Calculated properties

CsLiZnO2 [P3m1] by MACE-MPA-0 (machine-learned potential) (remark: without LO-TO splitting) => top optical phonon 500 cm⁻¹
SnPbGe2Si8 [P1], +1.2% biaxial strain in the (010) plane by GGA-PBEsol (remark: without LO-TO splitting) => top optical phonon 484 cm⁻¹
LaCuZnGe2 [I-4m2] by SevenNet-l3i5 (machine-learned potential) (remark: without LO-TO splitting) => top optical phonon 200 cm⁻¹
γ-TiAl [#123] by PET-OMAD-S (machine-learned potential) (remark: without LO-TO splitting) => top optical phonon 303 cm⁻¹